DFT results

crystal & case & functional & remark & energy barrier for the domain wall to step through the defect in the easier direction [eV] & domain-wall step barrier through the defect, harder direction [eV] & overall activation energy for the domain wall to cross the defect, easier direction [eV] & largest overall uphill energy for the domain wall to get past the defect, harder of the two directions [eV] \\
\hline
N in place of O at the 180° domain wall on (010) in polar orthorhombic (Pca21) HfO2 & with the tetragonal pattern kept and the polar layers in register, at +1% biaxial strain across the polar axis, charge -1, defect at (0.25, 0.75, 0.25) of the non-polar parent's cell, 3-fold O site, one defect per 53 Å² of wall, wall moving with oxygen staying in its cation tetrahedron & PBEsol on r2SCAN+rVV10 geometries & not checked against measurements; uncorrected for its images' field, which can attract the wall & 0.043 & 0.049 & 0.392 & 0.393 \\